Simulation summary

silicon vacancy (V_Si) near the interface of SiO2 with (110)-oriented Si0.75Ge0.25 coherently strained to silicon, Si0.75Ge0.25 side of interface 1, d = 2.9 Å, NN = 2 Ge + 2 Si by DFT (r2SCAN) (remark: one site in one model; a metastable level in HSE06; includes a wider rearrangement of the stack; the carrier is trapped on other atoms nearby; its rebonding leaves an atom further out short of a bond; not converged with the cell's size; the same calculation in HSE06 missed its lab check) -> defect transition level (0/-1) above EV of Si0.75Ge0.25 0.54 eV